{"formula": "Ni2AgCuIn8", "sg": "P422", "case": "(110) surface, 4.6 Å film", "xc": "hybrid DFT (HSE06)", "remark": "doubtful", "near-Fermi-level density of states (DOS, window half-width ≈ 0.2 eV) [states/eV per atom]": 0.469}
{"formula": "HfOsAs", "sg": "#189", "case": "(10-10) surface plane, 22.5 Å thick layer", "xc": "DFT (PBEsol)", "slab thickness between the outermost nuclei [Å]": 21.20, "smallest interatomic separation [Å]": 2.436}
{"formula": "W4Mo", "sg": "#87", "case": "(100) surface plane, 3.5 Å thick layer", "xc": "DFT (PBEsol)", "calculated Eg [eV]": 0.00}
{"formula": "HfV2SnS8", "sg": "Pm", "case": "sheet, 2 layers", "xc": "HISS", "magnetic moment per atom [μ_B/atom]": 0.17}
{"formula": "Ca2N2S", "sg": "#15", "xc": "DFT (r2SCAN)", "smallest interatomic separation [Å]": 1.241}
{"formula": "Hf3TiSe8", "sg": "#10", "case": "As dopant on a Se site (site 3 of 4), doped with 4.17% arsenic", "xc": "rVV10", "near-Fermi-level density of states (DOS, window half-width ≈ 0.4 eV) [states/eV per atom]": 0.219}
{"formula": "ZrTaNb4N6", "sg": "P3m1", "case": "W substituting for Nb (site 4 of 4), 1 in 16", "xc": "WC", "remark": "doubtful: it includes the strain energy of another functional's geometry", "energy of substitution [eV]": 2.19}
{"formula": "YbFe2", "sg": "#194", "case": "Co dopant on a Fe site (site 1 of 2), doped with 4.17% cobalt", "xc": "DFT (PBEsol)", "spin polarisation in the vicinity of the Fermi level [%]": -31.52, "largest atomic spin magnetic moment [μ_B]": 1.592}